Formula, Symmetry, Functional, Volume per atom [Å³ per atom]
HfTi3Ni4, "Pm, No. 6", r²SCAN, 14.2